Task: estimate the r²SCAN+rVV10 result for the (010) surface of Cd2GaAsS2 (Cmc21).
Answer: E_vac − E_VBM 5.74 eV

Q: What does r²SCAN+rVV10 give for the (001) face of KPbBi intermetallic (#62)?
A: The E_vac − E_VBM is 3.00 eV.

Q: What does r²SCAN+rVV10 give for the As₄GeSe₈(100) surface (#216)?
A: The E_vac − E_VBM is 5.23 eV.

Task: estimate the r²SCAN result for the (001) face of beryllium cadmium zinc phosphide (BeCdZn₂P₄) (#4).
Answer: E_vac − E_VBM 4.66 eV

Q: What does r²SCAN+U give for the (0001) face of cesium copper oxide (CsCu₃O₂) (#164)?
A: The E_vac − E_VBM is 2.59 eV.

Task: estimate the r²SCAN result for the (111) surface of PtS2 (Fd-3m).
Answer: E_vac − E_VBM 5.53 eV

Q: What does r²SCAN give for the Ge₃N₄Ra₂Sr₄(100) surface (#68)?
A: The E_vac − E_VBM is 2.13 eV.

Task: estimate the r²SCAN result for the (100) surface of stishovite (SiO2) (P42/mnm).
Answer: E_vac − E_VBM 8.92 eV
Experiment gives SiO2 (amorphous) an ionisation energy of 9.4 eV.

Task: estimate the r²SCAN+rVV10 result for the AsBr₂Re₄S₈(001) surface (#2).
Answer: E_vac − E_VBM 6.06 eV

Q: What does r²SCAN give for the ordered RbBr₀.₅Cl₂.₅(010) surface (#11)?
A: The E_vac − E_VBM is 6.70 eV.

Q: What does r²SCAN give for the BaGaNbO₆Sr(110) surface (#216)?
A: The E_vac − E_VBM is 6.23 eV.

Q: What does r²SCAN give for the (01-12) surface of delafossite LaCuO2 (R-3m)?
A: The E_vac − E_VBM is 4.11 eV.